1. Fe$_6$MoTa$_2$ (space group P6$_3$mc, hexagonal), double counting: fixed, bands: pbesol, kelvin: 600: PBEsol+DMFT at 600 K with a fixed double counting magnetic ions' share of the states at the poorer edge of the gap by DMFT, taken as 0 if there is no gap or a wide band sets it 0.00 %
2. ordered InSb$_{0.25}$As$_{0.75}$ (space group P$\bar{4}$3m, cubic): r2SCAN+rVV10 volume 29.7 Å³/atom